First-principles data

Within r2SCAN, the tin-vacancy pair (Sn_Ga–V_O) in ZnGaInO4 in P2/m, monoclinic (with its cations ordered, on the O site with 2 Ga + 2 Zn neighbours at a mean 1.99 Å, net spin 1 μB at charge +2 and 0 μB at charge +1) (remark: one charge is never the lowest (negative U); the pair isn't bound at some charges) is found to have a generalised configuration coordinate offset ΔQ between the +2 and +1 charge states of 3.68 amu^½ Å and a max. atomic displacement, +2/+1 of 0.21 Å.